Calculated properties

Q: What does RPBE give for In2AsSb (P-4m2, tetragonal) (under 1.5 GPa)?
A: The mean atomic volume is 33.4 A^3/atom.

Task: estimate the PET-OMAD-S (machine-learned potential) result for Na4CdTl3 (P-4m2, tetragonal).
Answer: enthalpy of formation -0.13 eV/atom

Task: estimate the PBE result for K2CoNiO4 (P-3m1).
Answer: density 4.613 g/cm^3, mean nearest-neighbour distance 2.156 Å, unit-cell edge length a 3.047 Å, lattice parameter c 11.63 Å and avg. NN distance at the K site (6 neighbors) 2.636 Å

Q: What does rev-vdW-DF2 give for SnGe5 (Imm2, orthorhombic) (biaxially strained by +1.6% in the (100) plane)?
A: The mean atomic volume is 26.8 A^3/atom.

Task: estimate the SevenNet-l3i5 (machine-learned potential) result for TaNbVN3 (P3m1, trigonal).
Answer: mean atomic volume 10.1 A^3/atom

As measured, ZnSe (F-43m) has an electronic permittivity of 5.7.
Task: estimate the PBEsol result for zinc blende ZnSe (F-43m, cubic) (remark: doubtful).
Answer: ⟨ε_∞⟩ 7.478

Task: estimate the GFN1-xTB (tight binding) result for NbWMo2S8 (Cm, monoclinic).
Answer: average DOS within approximately ±0.4 eV of the Fermi level 0.321 states/eV per atom

Task: estimate the PBE result for Rb2Cs2PBr (R-3m, rhombohedral) (remark: doubtful).
Answer: arithmetic mean of the Voigt and Reuss shear moduli 3.85 GPa, polycrystalline Young's modulus (Hill) 9.87 GPa, elastic constant C11 15.46 GPa, elastic constant C12 7.12 GPa, elastic constant C13 4.91 GPa and elastic constant C33 8.11 GPa

Q: What does PBE give for MnCoB2 (Pmn21, orthorhombic) (+2.4% axial strain in the [001] direction)?
A: The mean atomic volume is 8.1 A^3/atom.

Task: estimate the r2SCAN result for Pb2FeNbO6 (P4/mmm, tetragonal) (biaxially strained by +0.8% in the (001) plane).
Answer: out-of-plane strain normal to (001) -0.689 %

Task: estimate the PBE+U result for Ag3Mn2FeO6 (P-3m1, trigonal).
Answer: mean atomic volume 13.0 A^3/atom

Q: What does PET-OMAD-S (machine-learned potential) give for Ge3Si3N8 (P-6)?
A: The mean atomic volume is 11.4 A^3/atom.

Task: estimate the PBE result for Cd2SeS (P-4m2, tetragonal) (+1.5% biaxial strain in (001), no Poisson relaxation).
Answer: lowest ω_opt(Γ) (< 0 if imaginary) 50.91 cm^-1

Task: estimate the PBE result for CoNi2Ge6 (I4/mmm, tetragonal).
Answer: enthalpy of formation -0.16 eV/atom

Task: estimate the PBEsol result for Au4NF (P-43m, cubic) (under 10 GPa) (remark: without LO-TO splitting).
Answer: ω_max(Γ) 741 cm^-1

Q: What does SevenNet-0 (machine-learned potential) give for PtPdGe2 (Pmn21) (+2% uniaxial strain along [100], other dimensions held)?
A: The total energy per atom referenced to zero strain is 2.747 meV atom⁻¹ and the σ (uniaxial, tension positive) is 2.571 GPa.

Q: What does PBEsol give for tetragonal perovskite BaTiO3?
A: The lowest ω_opt(Γ) (< 0 if imaginary) is -110.6 cm^-1.

Task: estimate the HSE06 result for PTaC2 (R3m, rhombohedral).
Answer: calculated energy gap 0.00 eV

Q: What does PBE give for Zn3In (I4/mmm)?
A: The mean atomic volume is 18.1 A^3/atom.

Task: estimate the PBEsol result for ZrTi2 (P6/mmm) (+0.5% biaxial strain in the (0001) plane).
Answer: mean atomic volume 18.7 A^3/atom

Q: What does PBEsol give for PbZrO3 (P4mm, tetragonal)?
A: The electron effective mass is 0.33 m_e.

Q: What does rev-vdW-DF2 give for MoVSe4 (P-6m2, hexagonal) (in the MoVS4 lattice)?
A: The average DOS within approximately ±0.2 eV of the Fermi level is 0.477 states/eV per atom, the electron spin polarization in an energy window around E_F is -7.66 % and the largest atomic spin magnetic moment is 0.339 μB.

Task: estimate the PBEsol result for RbN3 (P4/mmm, tetragonal).
Answer: ε(0) 6.2

Task: estimate the PBE result for Sr2RhO4 (I4/mmm, tetragonal).
Answer: calculated energy gap 0.00 eV